Computed values

We ran DFT (PBEsol) on In2Ga3P2As3 (R3m) (remark: without LO-TO splitting) and found that its maximum zone-center phonon frequency (no LO-TO splitting) is 352 1/cm. We ran r2SCAN meta-GGA on intermetallic ZrAuAl (P-6m2, #187) (remark: without LO-TO splitting) and found that its maximum zone-center phonon frequency (no LO-TO splitting) is 332 1/cm. We ran SevenNet-l3i5 (machine-learned potential) on Sc2SbBi (P63/mmc) (+0.5% biaxial strain in the (0001) plane) (remark: without LO-TO splitting) and found that its maximum zone-center phonon frequency (no LO-TO splitting) is 200 1/cm. When Pb2SiS4 (lead thiosilicate) (Ama2, #40) is calculated with r2SCAN meta-GGA (remark: without LO-TO splitting), the maximum zone-center phonon frequency (no LO-TO splitting) is 515 1/cm. We ran PET-OMat-S (machine-learned potential) on TiWSi (P4/nmm) (on the lattice of TiVSi) (remark: without LO-TO splitting) and found that its maximum zone-center phonon frequency (no LO-TO splitting) is 411 1/cm. When Ti5NbC3N3 (P3m1) is calculated with PET-MAD-S 1.6 (machine-learned potential) (remark: without LO-TO splitting), the maximum zone-center phonon frequency (no LO-TO splitting) is 652 1/cm. When Cd3HgS2Te2 (P3m1, #156) (uniaxially strained by +1% along [0001]) is calculated with N12 (remark: without LO-TO splitting), the maximum zone-center phonon frequency (no LO-TO splitting) is 270 1/cm. When intermetallic TiW3 (Immm, #71) (cell parameters taken from TiCr3) is calculated with SevenNet-0 (machine-learned potential) (remark: doubtful: it relaxed to a cell whose proportions differ from the given one's by over 8%; without LO-TO splitting), the maximum zone-center phonon frequency (no LO-TO splitting) is 408 1/cm.